Task: estimate the PBE+D3(BJ) result for the platinum sulfide PtS₂ [P3̄m1].
Answer: lowest optical phonon frequency at Γ (imaginary shown as negative) 295.1 cm^-1

Task: estimate the GFN1-xTB (tight binding) result for wurtzite SiGe (biaxial ε∥ = -2.4%, (0001) plane).
Answer: lowest optical phonon frequency at Γ (imaginary shown as negative) 59.90 cm^-1

Task: estimate the r2SCAN meta-GGA result for In2GaSb3 [Imm2].
Answer: lowest optical phonon frequency at Γ (imaginary shown as negative) 43.12 cm^-1

Task: estimate the r2SCAN meta-GGA result for half-Heusler PtTiGe.
Answer: lowest optical phonon frequency at Γ (imaginary shown as negative) 197.0 cm^-1

Q: What does PET-MAD-S 1.6 (machine-learned potential) give for Y₄PSe₃ [Pm3̄m]?
A: The lowest optical phonon frequency at Γ (imaginary shown as negative) is 50.75 cm^-1.

Task: estimate the SevenNet-l3i5+D3(BJ) (machine-learned potential) result for CsCl-type RbBr [Pm3̄m] (ε_[110] = +1.5%, uniaxial).
Answer: lowest optical phonon frequency at Γ (imaginary shown as negative) 67.95 cm^-1

Task: estimate the SevenNet-l3i5 (machine-learned potential) result for the potassium magnesium hydride KMgH₃ [Pm3̄m] (biaxial ε∥ = +1.5%, (001) plane).
Answer: lowest optical phonon frequency at Γ (imaginary shown as negative) 160.6 cm^-1

Q: What does PET-OMat-S (machine-learned potential) give for Sn₂Pb₆Se₃Te₅ [Amm2]?
A: The lowest optical phonon frequency at Γ (imaginary shown as negative) is -33.85 cm^-1.

Task: estimate the DFT (PBEsol) result for C40 CrSi₂ (biaxial ε∥ = -0.75%, (0001) plane).
Answer: lowest optical phonon frequency at Γ (imaginary shown as negative) 207.7 cm^-1

Task: estimate the GFN1-xTB (tight binding) result for CuAu-ordered Ga₂PAs [P4̄m2].
Answer: lowest optical phonon frequency at Γ (imaginary shown as negative) 75.33 cm^-1

Q: What does SevenNet-l3i5 (machine-learned potential) give for Fe5Mo3 [Im-3m]?
A: The lowest optical phonon frequency at Γ (imaginary shown as negative) is 79.25 cm^-1.

Task: estimate the r2SCAN meta-GGA result for a nanosheet of Sn₂CO₂.
Answer: lowest optical phonon frequency at Γ (imaginary shown as negative) 112.5 cm^-1

Q: What does DFT (PBEsol) give for In₂PSb [P3m1]?
A: The lowest optical phonon frequency at Γ (imaginary shown as negative) is 23.91 cm^-1.

Task: estimate the SevenNet-0 (machine-learned potential) result for Cu₃Ca₂O₄Cl₂ [I4/mmm].
Answer: lowest optical phonon frequency at Γ (imaginary shown as negative) 86.92 cm^-1

Q: What does DFT (PBE) give for tetragonal GeO₂?
A: The lowest optical phonon frequency at Γ (imaginary shown as negative) is 151.3 cm^-1.

Task: estimate the PBE+D3(BJ) result for Te-I (biaxial ε∥ = -1%, (0001) plane).
Answer: lowest optical phonon frequency at Γ (imaginary shown as negative) 79.98 cm^-1

Q: What does SevenNet-l3i5 (machine-learned potential) give for intermetallic Cu₃Co [Cmmm]?
A: The lowest optical phonon frequency at Γ (imaginary shown as negative) is -66.47 cm^-1.

Q: What does PET-MAD-S 1.6 (machine-learned potential) give for Li₂Rb₂AsBr [R3m]?
A: The lowest optical phonon frequency at Γ (imaginary shown as negative) is -39.74 cm^-1.

Task: estimate the DFT (PBEsol) result for CdAs₂O₆ [P3̄1m] (biaxial ε∥ = +2%, (0001) plane).
Answer: lowest optical phonon frequency at Γ (imaginary shown as negative) 125.5 cm^-1, one-third of the trace of the high-frequency dielectric tensor 4.375 and orientationally averaged refractive index in the long-wavelength limit 2.092

Q: What does PET-MAD-S 1.6+D3(BJ) (machine-learned potential) give for the gallium aluminum phosphide GaAl₄P₅ [Imm2]?
A: The lowest optical phonon frequency at Γ (imaginary shown as negative) is 93.46 cm^-1.

Task: estimate the DFT (PBE) result for cubic perovskite HfSrO₃ (ε_[110] = +0.8%, uniaxial).
Answer: lowest optical phonon frequency at Γ (imaginary shown as negative) -36.82 cm^-1, one-third of the trace of the high-frequency dielectric tensor 4.363 and orientationally averaged refractive index in the long-wavelength limit 2.089

Task: estimate the PET-OMat-S (machine-learned potential) result for the scandium indium gallium nitride Sc₂InGaN₄ [Pmmm].
Answer: lowest optical phonon frequency at Γ (imaginary shown as negative) -60.10 cm^-1

Q: What does DFT-LDA give for GeSSe [P3m1]?
A: The lowest optical phonon frequency at Γ (imaginary shown as negative) is 141.3 cm^-1.

Q: What does PET-OMAD-S (machine-learned potential) give for HfW2N3 [P-3m1]?
A: The lowest optical phonon frequency at Γ (imaginary shown as negative) is 108.7 cm^-1.